## ScGeNbO6 (space group P42nm)
r²SCAN results
remark: signs depend on the cell's orientation
electronic EO coefficient r<sub>33</sub>^el: 1.06 pm/V
electronic EO coefficient r<sub>13</sub>^el: 0.36 pm/V
electronic EO coefficient r<sub>51</sub>^el: 0.33 pm/V

## Ba<sub>2</sub>CaBi<sub>2</sub> (space group #36)
r2SCAN and r2SCAN+rVV10 results
remark: signs depend on the cell's orientation
electronic EO coefficient r<sub>23</sub>^el: 1.90 pm/V
electronic EO coefficient r<sub>42</sub>^el: 1.85 pm/V
electronic EO coefficient r<sub>33</sub>^el: -1.08 pm/V
electronic EO coefficient r<sub>13</sub>^el: -0.02 pm/V
electronic EO coefficient r<sub>51</sub>^el: -0.02 pm/V